Within GGA-PBEsol, Si4CGe3 (space group #38) is found to have an a-axis length of 3.713 Å, a lattice constant b of 7.472 Å, a unit-cell parameter c of 10.53 Å, a density of 3.892 g/cm3, a mean nearest-neighbour (NN) spacing of 2.165 Å and a shortest Ge nearest-neighbour distance of 2.301 Å.
InGaZnO4 (space group R3m) (+1% biaxial strain in the (0001) plane) was studied in GGA-PBEsol, where its a-axis length equals 3.348 Å, its unit-cell parameter c equals 25.50 Å, its density equals 6.318 g/cm3, its mean nearest-neighbour (NN) spacing equals 1.987 Å, its shortest O nearest-neighbour distance equals 1.933 Å and its largest O–ligand distance in the first coordination shell equals 2.204 Å. When InGaZnO4 (amorphous) is measured, the density is 5.9 g/cm³ (film, X-ray reflectivity).
ZrTaC2 (space group R-3m) was studied in GGA-PBEsol, where its a-axis length equals 3.208 Å, its unit-cell parameter c equals 15.80 Å, its density equals 10.48 g/cm3, its mean nearest-neighbour (NN) spacing equals 2.252 Å, its shortest Ta nearest-neighbour distance equals 2.232 Å and its largest Ta–ligand distance in the first coordination shell equals 2.232 Å.
Within GGA-PBE, Bi2InTlF8 (space group #8) (uniaxially strained by +0.5% along [100]) is found to have an a-axis length of 8.098 Å, a lattice constant b of 8.133 Å, a unit-cell parameter c of 8.163 Å, a density of 5.492 g/cm3, a mean nearest-neighbour (NN) spacing of 2.302 Å and a shortest F nearest-neighbour distance of 2.167 Å.
Within GGA-PBE, Mg5ZnO6 (space group P2/m) (-1.2% uniaxial strain along [001]) is found to have an a-axis length of 5.230 Å, a lattice constant b of 3.022 Å, a unit-cell parameter c of 7.292 Å, a density of 4.075 g/cm3, a mean nearest-neighbour (NN) spacing of 2.115 Å and a shortest Mg nearest-neighbour distance of 2.106 Å.
Within PBE+D3(BJ), GeSn2Cu3O6 (space group Pmm2) (at 6 GPa) is found to have an a-axis length of 3.158 Å, a lattice constant b of 10.97 Å, a unit-cell parameter c of 4.289 Å, a density of 6.671 g/cm3, a mean nearest-neighbour (NN) spacing of 1.967 Å and an average distance from the Cu site to its 4 nearest neighbors of 1.974 Å.
GaInO3 (space group #161) was studied in GGA-PBE, where its a-axis length equals 5.330 Å, its unit-cell parameter c equals 14.04 Å, its density equals 6.705 g/cm3, its mean nearest-neighbour (NN) spacing equals 2.001 Å, its shortest O nearest-neighbour distance equals 1.965 Å and its largest O–ligand distance in the first coordination shell equals 2.270 Å.
Within rev-vdW-DF2, GeBiSbS4 (space group #160) is found to have an a-axis length of 3.911 Å, a unit-cell parameter c of 37.80 Å, a density of 5.288 g/cm3 and a mean nearest-neighbour (NN) spacing of 2.693 Å.